First-principles data

A neutral missing Ge atom (next to 1 Ni, 3 Pt and 6 Ti) in Ti4Pt3NiGe4 (space group Amm2) (relative to the pure elements, supercell of 24 atoms) was studied in SevenNet-l3i5+D3(BJ) (machine-learned potential), where its defect formation energy equals 2.95 eV. Within r2SCAN meta-GGA, Mn4NiPd5Cu2 (space group I4/mmm) is found to have a DOS near EF (about ±0.4 eV) of 0.325 states/eV per atom, a near-EF spin polarization of -23.93 % and a highest spin magnetic moment among all atomic sites of 4.070 Bohr magnetons.